HSE06 ΔSCF on r2SCAN+rVV10 geometries predicts that a Hf atom (bonded to 4 Cl, and to 2 O of the surface) of intact adsorbed HfCl4 on OH-terminated m-HfO₂(-111) (terminal OH: 2.3 nm⁻², bridging OH: 2.3 nm⁻²) (coverage 0.76 per nm²) (remark: not checked against measurements; partly dissociated, with a bond stretched by over 18%; at best metastable, as a reacted form is lower; a bond of the surface opens; less sure for a transition metal in a compound) has a core-level Hf 4f7/2 binding-energy shift (relative to Hf bonded to 4 Cl in gaseous HfCl4) of -2.24 eV.